When the gas-phase reaction MoOF4 + NH3 → MoOF3(NH2) + HF is calculated with ωB97M-V//PBE0-D3(BJ) (remark: not checked against measurements), the ΔH_rxn at 298 K is 52.9 kJ/mol, the ΔG_rxn at 298 K and 1 bar is 50 kJ/mol, the ΔG_rxn at 500 K and 1 bar is 48 kJ/mol and the ΔG_rxn at 700 K and 1 bar is 45 kJ/mol. When the metathesis reaction In(CH3)3 + AlH(CH3)2 → InH(CH3)2 + Al(CH3)3 in the gas phase is calculated with PW6B95-D3(BJ)//ωB97X-D3(BJ) (remark: not checked against measurements), the ΔrH(298 K) is -24.0 kJ/mol. When the gas-phase reaction Ru(C6H6)(tmm) → Ru(tmm) + C6H6 (tmm: trimethylenemethane) is calculated with r2SCAN-D4//PBE0-D3(BJ) (remark: not checked against measurements), the ΔrH(298 K) is 297.1 kJ/mol. When the gas-phase reaction TeH(SMe) → Te + MeSH is calculated with ωB97M(2)//PBE0-D3(BJ) (remark: not checked against measurements; spin-orbit coupling is treated only roughly), the ΔH_rxn at 298 K is 119.5 kJ/mol. We ran optB88-vdW//PBE0-D3(BJ) on the gas-phase reaction Al(acac)(CH3)2 → Al(acac)(CH3) + CH3 (acac: acetylacetonate) (remark: not checked against measurements) and found that its ΔrH(298 K) is 318.2 kJ/mol. We ran PBE0-D3(BJ)//ωB97X-D3(BJ) on the metathesis reaction AlCl3 + Si2H6 → AlHCl2 + SiH3SiH2Cl in the gas phase (remark: not checked against measurements) and found that its ΔrH(298 K) is 59.0 kJ/mol. When the gas-phase reaction Rh(CH2CHCH2)3 → Rh(CH2CHCH2) + CH2CHCH2CH2CHCH2 is calculated with ωB97M-V//PBE0-D3(BJ) (remark: not checked against measurements; unsure, as CCSD(T) disagrees), the ΔrH(298 K) is 200.9 kJ/mol. When the gas-phase reaction GaH2F → GaH + HF is calculated with CCSD(T)//PBE0-D3(BJ) (remark: not checked against measurements), the ΔH_rxn at 298 K is 147.7 kJ/mol. When the gas-phase reaction MgI2 + NH3 → MgI(NH2) + HI is calculated with PBE0-D3(BJ) (remark: not checked against measurements), the ΔH_rxn at 298 K is 142.0 kJ/mol and the reaction entropy at 298 K and 1 bar is 16 J/(mol K). We ran PBE0-D3(BJ)//ωB97X-D3(BJ) on the gas-phase formation of Al(CH3)2(OOH) and CH4 from Al(CH3)3 and H2O2 by protonolysis and found that its ΔrH(298 K) is -149.0 kJ/mol. We ran ωB97M-V//ωB97X-D3(BJ) on the abstraction TaF5(g) + CH3(g) → TaF4(g) + CH3F(g) (remark: this method missed its lab check on transition metals' reaction enthalpies; strong spin-orbit coupling is left out) and found that its ΔrH(298 K) is 108.8 kJ/mol, its Gibbs free energy change for the reaction at 100 °C and 1 bar is 102.1 kJ/mol, its Gibbs free energy change for the reaction at 200 °C and 1 bar is 100.7 kJ/mol, its Gibbs free energy change for the reaction at 300 °C and 1 bar is 99.6 kJ/mol and its Gibbs free energy change for the reaction at 400 °C and 1 bar is 98.7 kJ/mol. We ran r2SCAN-D4//PBE0-D3(BJ) on the gas-phase reaction CHCCHCHCCH → CHCCHCHCC + H (remark: not checked against measurements) and found that its ΔrH(298 K) is 509.5 kJ/mol. When the gas-phase reaction Si(CH3)3(OH) → Si(CH2)(CH3)2 + H2O is calculated with ωB97M-V//PBE0-D3(BJ) (remark: not checked against measurements), the ΔrH(298 K) is 315.9 kJ/mol. We ran ωB97M-V//PBE0-D3(BJ) on the gas-phase reaction SiF3(NiPr2) → SiHF3 + iPrN=CMe2 (remark: not checked against measurements) and found that its ΔH_rxn at 298 K is 146.4 kJ/mol, its ΔG_rxn at 298 K and 1 bar is 92 kJ/mol, its ΔG_rxn at 500 K and 1 bar is 54 kJ/mol and its ΔG_rxn at 700 K and 1 bar is 16 kJ/mol. When the gas-phase reaction MoO2I → MoO2 + I is calculated with RPBE//PBE0-D3(BJ) (remark: not checked against measurements), the ΔrH(298 K) is 289.5 kJ/mol. When the metathesis reaction SiH2Cl2 + Zn(C2H5)2 → SiH2ClCH2CH3 + Zn(C2H5)Cl in the gas phase is calculated with ωB97M-V//ωB97X-D3(BJ) (remark: not checked against measurements), the ΔrH(298 K) is -83.2 kJ/mol, the Gibbs free energy change for the reaction at 100 °C and 1 bar is -84.1 kJ/mol, the Gibbs free energy change for the reaction at 200 °C and 1 bar is -84.6 kJ/mol, the Gibbs free energy change for the reaction at 300 °C and 1 bar is -85.0 kJ/mol and the Gibbs free energy change for the reaction at 400 °C and 1 bar is -85.4 kJ/mol. We ran rev-vdW-DF2//PBE0-D3(BJ) on the gas-phase reaction Al(C2H5)2(dmap) → Al(C2H5)(dmap) + C2H5 (dmap: 1-dimethylamino-2-propoxide) (remark: not checked against measurements) and found that its ΔrH(298 K) is 313.0 kJ/mol. We ran optB88-vdW//PBE0-D3(BJ) on the gas-phase reaction MoO2(acac)2 → MoO(acac)2 + O (acac: acetylacetonate) (remark: not checked against measurements; a ground state's spin is unsure) and found that its ΔrH(298 K) is 609.4 kJ/mol. We ran CCSD(T)//PBE0-D3(BJ) on the gas-phase reaction Al(CH2CHCH2)I2 → Al(CH2CHCH2)I + I (remark: not checked against measurements) and found that its ΔrH(298 K) is 328.3 kJ/mol. When the gas-phase reaction HfCl3 → HfCl2 + Cl is calculated with ωB97M-V//PBE0-D3(BJ) (remark: not checked against measurements; spin-contaminated), the ΔrH(298 K) is 490.7 kJ/mol. We ran r2SCAN-D4//PBE0-D3(BJ) on the gas-phase reaction Rh(tfac)3 + NH3 → Rh(NH2)(tfac)2 + Htfac (tfac: trifluoroacetylacetonato) (remark: not checked against measurements) and found that its ΔH_rxn at 298 K is 162.5 kJ/mol. We ran CCSD(T)//ωB97X-D3(BJ) on the addition WOCl4(g) + H2(g) → WH(OH)Cl4(g) (remark: not checked against measurements) and found that its ΔrH(298 K) is 94.9 kJ/mol. We ran ωB97M-V//ωB97X-D3(BJ) on the abstraction GeCl4(g) + SiH3(g) → GeCl3(g) + SiH3Cl(g) and found that its ΔrH(298 K) is -80.8 kJ/mol, its Gibbs free energy change for the reaction at 100 °C and 1 bar is -88.7 kJ/mol, its Gibbs free energy change for the reaction at 200 °C and 1 bar is -90.7 kJ/mol, its Gibbs free energy change for the reaction at 300 °C and 1 bar is -92.6 kJ/mol and its Gibbs free energy change for the reaction at 400 °C and 1 bar is -94.5 kJ/mol. We ran CCSD(T)//PBE0-D3(BJ) on the gas-phase reaction Rh(hfac)(CO)2 → Rh(hfac)(CO) + CO (hfac: hexafluoroacetylacetonate) (remark: not checked against measurements) and found that its ΔrH(298 K) is 220.6 kJ/mol. When the gas-phase reaction between SiH3CH3 and SiH2 yielding the insertion product CH3SiH2SiH3 is calculated with r2SCAN-D4//ωB97X-D3(BJ), the ΔrH(298 K) is -249.2 kJ/mol. We ran CCSD(T)//PBE0-D3(BJ) on the gas-phase reaction TeCl2 + NH3 → TeCl(NH2) + HCl (remark: not checked against measurements) and found that its ΔH_rxn at 298 K is 28.1 kJ/mol. When the gas-phase reaction Al(N(CH3)2)2(CH3O) → Al(N(CH3)2)2 + CH3O is calculated with optB88-vdW//PBE0-D3(BJ) (remark: not checked against measurements), the ΔrH(298 K) is 449.3 kJ/mol. When the gas-phase reaction AsH2Et → AsH + C2H6 is calculated with ωB97M(2)//PBE0-D3(BJ) (remark: not checked against measurements), the ΔH_rxn at 298 K is 127.7 kJ/mol. We ran r2SCAN-D4//ωB97X-D3(BJ) on the gas-phase abstraction TaH3Cp2 + OH → TaH2Cp2 + H2O (remark: the same calculation in ωB97M-V missed its lab check on transition metals' reaction enthalpies; strong spin-orbit coupling is left out) and found that its ΔrH(298 K) is -218.2 kJ/mol. We ran ωB97M(2)//PBE0-D3(BJ) on the gas-phase reaction AlH2(nPr) → AlH + C3H8 (remark: not checked against measurements) and found that its ΔH_rxn at 298 K is 101.4 kJ/mol. When the gas-phase reaction SiH2Me2 → SiHMe + CH4 is calculated with ωB97M(2)//PBE0-D3(BJ), the ΔH_rxn at 298 K is 222.7 kJ/mol. We ran ωB97M-V//PBE0-D3(BJ) on the gas-phase reaction Ni(dmap)2 → Ni(dmap) + dmap (dmap: 1-dimethylamino-2-propoxide) (remark: not checked against measurements; unsure, as CCSD(T) disagrees; a ground state's spin is unsure) and found that its ΔrH(298 K) is 438.6 kJ/mol.